formula	space group	case	method	result
BaPtGaSn2	I4mm	Sb substituting for Sn, 5% Sb	r²SCAN	density of states within about 0.4 eV of the Fermi energy 0.350 states/eV per atom
rhombohedral UAu2Sn	R-3m	Bi dopant on a Sn site (BiSn), substitution level 1/8	DFT-LDA	density of states within about 0.4 eV of the Fermi energy 1.906 states/eV per atom; net magnetic moment of the simulation cell (spin only) 0.000 μB; max. atomic spin moment m_s 1.980 μB
Sr4Zn2AlSi5	P-6m2	-	TASK	density of states within about 0.4 eV of the Fermi energy 0.290 states/eV per atom
hexagonal TiNbCo6	P-6m2	Sn dopant on a Nb site (SnNb), substitution level 1/6	GGA-PBEsol	density of states within about 0.4 eV of the Fermi energy 1.371 states/eV per atom
Ru4NiAl5	C2/m	-	r²SCAN	density of states within about 0.4 eV of the Fermi energy 0.515 states/eV per atom
tetragonal Hf5Pt3	I4/mcm	neutral missing Hf atom (VHf) (4-fold site), supercell of 32 atoms	mBEEF	density of states within about 0.4 eV of the Fermi energy 0.993 states/eV per atom
hexagonal WRh5	P-62m	neutral missing W atom (VW), supercell of 36 atoms	HSE	density of states within about 0.4 eV of the Fermi energy 0.833 states/eV per atom
rhombohedral Ti3TaC2	R-3m	neutral Xe interstitial (Xe_i), supercell of 24 atoms	MN15-L	density of states within about 0.4 eV of the Fermi energy 0.541 states/eV per atom